Simulation summary

Ba2MgB6O12 (R-3) | r2SCAN | heat of formation: -2.87 eV per atom
β-TaON (P21/c) | r²SCAN+rVV10 | heat of formation: -2.24 eV per atom
Ag2HfCl6 (P-31m) | PBEsol | heat of formation: -1.23 eV per atom
BaPt (Cmcm) | PBE | heat of formation: -0.75 eV per atom
Ir2ZnB2 (I4/mmm) | PBE | heat of formation: -0.30 eV per atom
CaAuBi (F-43m) | r²SCAN+rVV10 | heat of formation: -0.79 eV per atom
ZrNiAl (P-62m) | r2SCAN | heat of formation: -0.68 eV per atom
RbVO3 (Pbcm) | r2SCAN | heat of formation: -2.54 eV per atom
HgInAs2 (I-42d) | PBE | heat of formation: 0.05 eV per atom
Au3In2Bi (Cmcm) | r²SCAN+rVV10 | heat of formation: -0.16 eV per atom
LiBa2I5 (I4/mcm) | r²SCAN+rVV10 | heat of formation: -1.84 eV per atom
ScPS4 (C2/m) | r²SCAN+rVV10 | heat of formation: -1.08 eV per atom
Sc2HCl (P3m1) | BEEF-vdW | heat of formation: -0.92 eV per atom
V3AsN (Cmcm) | PBEsol | heat of formation: -0.88 eV per atom
LaCuSi (P63/mmc) | PBEsol | heat of formation: -0.62 eV per atom
Cs2Lu6In9 (Cmmm) | PBE | heat of formation: -0.24 eV per atom